1. BaCd2P2 in P-3m1, (11-20) in-plane biaxial strain of +1%: r2SCAN hole effective mass mh* harmonically averaged over directions 0.190 mₑ
2. ordered Ga0.75Al0.25P in Cm: PBEsol hole effective mass mh* harmonically averaged over directions 0.238 mₑ
3. Ag3SBr (silver sulfobromide) in R3, in the unit cell of Ag3SI: vdW-DF-cx (remark: doubtful) hole effective mass mh* harmonically averaged over directions 1.178 mₑ
4. In2Ga2AlN5 in C2221, -1% uniaxial strain along [010]: AM05 (remark: doubtful) hole effective mass mh* harmonically averaged over directions 0.287 mₑ
5. alpha-trisilicon tetranitride, (11-20) in-plane biaxial strain of -1%: PBEsol (remark: doubtful) hole effective mass mh* harmonically averaged over directions 1.328 mₑ
6. rock-salt AgCl in Fm-3m, +3% shear strain between [001] and [110]: GFN1-xTB (tight binding) (remark: doubtful) hole effective mass mh* harmonically averaged over directions 0.924 mₑ
7. ZnTe (zinc telluride) in P6_3mc, uniaxial strain ε = +1.5% along [11-20]: PBEsol hole effective mass mh* harmonically averaged over directions 0.194 mₑ, elastic strain energy 1.111 meV per atom, axial stress under uniaxial loading (tensile positive) 0.982 GPa; vs measured: unstrained ZnTe (zincblende, F-43m): hole mass = 0.65 m_e (300 K)
8. SnGe2O6 in C2, (010) in-plane biaxial strain of +1%: TPSS (remark: doubtful) hole effective mass mh* harmonically averaged over directions 5.679 mₑ
9. ScBi2SbTe6 in R3m, (0001) in-plane biaxial strain of +2.4%: PBE+D3(BJ) hole effective mass mh* harmonically averaged over directions 0.125 mₑ, elastic strain energy 7.554 meV per atom, mean in-plane stress (negative in compression) 1.545 GPa
10. SnGeTi2O8 in P3, P = 3 GPa: PBEsol hole effective mass mh* harmonically averaged over directions 3.075 mₑ
11. LuInTa2O8 in P2, (001) in-plane biaxial strain of +1.5%: LDA (remark: doubtful) hole effective mass mh* harmonically averaged over directions 1.524 mₑ
12. In2Ga6Te3Se5 in P3m1: r2SCAN+D3(BJ) hole effective mass mh* harmonically averaged over directions 0.279 mₑ
13. BaSrMn2O6 in P-6m2, uniaxial strain ε = -2.4% along [1-100]: PBE (remark: not the ground state; doubtful: the gap is so narrow that the bands may be inverted) hole effective mass mh* harmonically averaged over directions 3.084 mₑ
14. NaYC2O6 in C2, +0.8% uniaxial strain along [100]: PBE (remark: doubtful) hole effective mass mh* harmonically averaged over directions 3.617 mₑ
15. Mg4Zn4S5Se3 in R3m, (0001) in-plane biaxial strain of -3%: mBJ hole effective mass mh* harmonically averaged over directions 0.652 mₑ
16. Si8CGe7 in C2, (001) in-plane biaxial strain of +1.5%: GFN1-xTB (tight binding) hole effective mass mh* harmonically averaged over directions 0.290 mₑ, elastic strain energy 4.373 meV per atom, mean in-plane stress (negative in compression) 2.170 GPa
17. Zr2PtS3Se3, 2D sheet: PBE hole effective mass mh* harmonically averaged over directions 0.270 mₑ
18. Sr2ZrHfO6 in Amm2: PBE (remark: doubtful) hole effective mass mh* harmonically averaged over directions 1.346 mₑ
19. MgSnGe2O7 in C2: r2SCAN (remark: doubtful) hole effective mass mh* harmonically averaged over directions 1.593 mₑ
20. Sb2WO6 in Aea2, +2% equibiaxial strain in (010), other strain components zero: r2SCAN hole effective mass mh* harmonically averaged over directions 1.913 mₑ
21. NaLiTaNbO6 in R3, +3.6% uniaxial strain along [0001]: PBE (remark: doubtful) hole effective mass mh* harmonically averaged over directions 3.617 mₑ
22. Hf3ZrO8 in Pmm2, -0.5% uniaxial strain along [001]: LDA (remark: doubtful) hole effective mass mh* harmonically averaged over directions 1.138 mₑ
23. SrSc2ZrO6 in P4/mmm: PBEsol (remark: doubtful) hole effective mass mh* harmonically averaged over directions 0.966 mₑ
24. TiSiC2 in R3m: WC hole effective mass mh* harmonically averaged over directions 1.370 mₑ
25. LaBiAl2O6 in R32, P = 7.5 GPa: LAK hole effective mass mh* harmonically averaged over directions 1.762 mₑ
26. CsRbClI in P4mm: optB88-vdW (remark: doubtful) hole effective mass mh* harmonically averaged over directions 1.381 mₑ
27. anhydrite (CaSO4) in Cmcm, -0.8% biaxial strain in the (001) plane: AM05 hole effective mass mh* harmonically averaged over directions 3.438 mₑ
28. Sn3GeSi2N8 in Pm: PBEsol+D3 (remark: doubtful) hole effective mass mh* harmonically averaged over directions 2.767 mₑ
29. ordered Hf0.25Zr0.75O2 in Amm2: WC (remark: doubtful) hole effective mass mh* harmonically averaged over directions 1.605 mₑ
30. MoSTe, 2D sheet, εxx = +2%, other strain components zero, x ∥ shortest lattice vector: PBE (remark: doubtful) hole effective mass mh* harmonically averaged over directions 3.049 mₑ
31. InGa2P3 in I-4m2, sheared by +4.5% between the [100] and [001] axes: GLLB-SC hole effective mass mh* harmonically averaged over directions 0.252 mₑ
32. Ge3Sn3N8 in R-3m, +2% biaxial strain in the (11-20) plane: PBEsol (remark: doubtful: the gap is so narrow that the bands may be inverted) hole effective mass mh* harmonically averaged over directions 0.721 mₑ